We ran r2SCAN+SOC on rhombohedral ordered ZnSe₀.₅Te₀.₅ in R3̄m, no. 166 (remark: doubtful: it includes the strain energy of another functional's geometry) and found that its formation enthalpy is -0.36 eV per atom. We ran vdW-DF3-opt1 on hexagonal SeTi₂ in P6₃/mmc, no. 194 and found that its formation enthalpy is -0.79 eV per atom. When hexagonal O₃Sc₂ in P6₃/mmc, no. 194 is calculated with MS-PBEl, the formation enthalpy is -3.44 eV per atom. In the lab, O3Sc2 (Ia-3) shows a formation enthalpy of -1908.7 kJ/mol (298 K). When tetragonal ordered Ge₀.₇₅Sn₀.₂₅Te in I4̄2m, no. 121 is calculated with LDA, the formation enthalpy is 0.17 eV per atom. When MgLa2SnO6 in R-3 is calculated with LDA, the formation enthalpy is -3.02 eV per atom. We ran PBEsol on LaAg4In in Cmmm and found that its formation enthalpy is -0.25 eV per atom. We ran HSE06 on rhombohedral Ga₃InP₃Sb in R3m, no. 160 and found that its formation enthalpy is -0.34 eV per atom. We ran rev-vdW-DF2 on orthorhombic SbTeZn₂ in Amm2, no. 38 and found that its formation enthalpy is -0.03 eV per atom. We ran r²SCAN on monoclinic ordered AlP₀.₅As₀.₅ in C2/m, no. 12 and found that its formation enthalpy is -0.37 eV per atom. When tetragonal BaGa₃Si in I4mm, no. 107 is calculated with TM, the formation enthalpy is -0.44 eV per atom. We ran PBEsol on trigonal BeMgO₄Zn₂ in P3m1, no. 156 and found that its formation enthalpy is -1.98 eV per atom. When rhombohedral HfS₆V₃ in R3̄, no. 148 is calculated with HSE06, the formation enthalpy is -1.08 eV per atom. When RbLiCdF6 in P312 is calculated with MS2 (remark: doubtful: it includes the strain energy of another functional's geometry), the formation enthalpy is -1.87 eV per atom. When L12 CrPt₃ is calculated with HSE06, the formation enthalpy is -0.35 eV per atom. We ran r2SCAN+rVV10 on cubic AlCo₄Ti₃ in Im3̄m, no. 229 and found that its formation enthalpy is -0.49 eV per atom. We ran optB88-vdW on Sc2CF2 in R-3m (remark: doubtful: it includes the strain energy of another functional's geometry) and found that its formation enthalpy is -2.64 eV per atom. When trigonal MoNbSeTe₃ in P3m1, no. 156 is calculated with r²SCAN (remark: doubtful: it includes the strain energy of another functional's geometry), the formation enthalpy is -0.53 eV per atom. We ran PBEsol on tetragonal GaIn₅P₆ in P4̄m2, no. 115 and found that its formation enthalpy is -0.23 eV per atom. We ran MACE-MPA-0 (machine-learned potential) on hexagonal PPdSr in P6̄m2, no. 187 and found that its formation enthalpy is -1.02 eV per atom. When tetragonal AgHf₂Ti in P4/mmm, no. 123 is calculated with HSE06, the formation enthalpy is -0.01 eV per atom. We ran r2SCAN+D3(BJ)-ATM+SOC on rhombohedral Cd₂Hg₂Se₅Zn in R3m, no. 160 and found that its formation enthalpy is -0.55 eV per atom. When orthorhombic Ni₃Pd₃Ti₂ in C222, no. 21 is calculated with OFR2, the formation enthalpy is -0.48 eV per atom. We ran SevenNet-l3i5+D3(BJ) (machine-learned potential) on Rb3Ag2I5 in Immm and found that its formation enthalpy is -1.20 eV per atom. We ran mBEEF on orthorhombic Hf₄InMgNb₄ in Cmmm, no. 65 (remark: doubtful: it includes the strain energy of another functional's geometry) and found that its formation enthalpy is -0.08 eV per atom. When triclinic AlC₂CsO₃S₃ in P1, no. 1 is calculated with LDA (remark: doubtful: it includes the strain energy of another functional's geometry), the formation enthalpy is -1.23 eV per atom. When trigonal BiCdCl₆In in P312, no. 149 is calculated with HSE06, the formation enthalpy is -1.08 eV per atom. When hexagonal Au₂MgSi₂Ti in P6̄m2, no. 187 is calculated with r²SCAN, the formation enthalpy is -0.48 eV per atom. We ran PBEsol on rhombohedral B₂Ga₃P₅ in R3m, no. 160 and found that its formation enthalpy is -0.19 eV per atom. We ran PBEsol on rhombohedral As₂CdO₆Pb in R3, no. 146 and found that its formation enthalpy is -1.07 eV per atom. When monoclinic Al₂SSe₂ in Cc, no. 9 is calculated with optB88-vdW (remark: doubtful: it includes the strain energy of another functional's geometry), the formation enthalpy is -1.05 eV per atom. When tetragonal C₂Hf₂NZr in I4mm, no. 107 is calculated with r²SCAN, the formation enthalpy is -1.42 eV per atom. When rhombohedral S₂SnZn in R3m, no. 160 is calculated with LDA, the formation enthalpy is -0.54 eV per atom.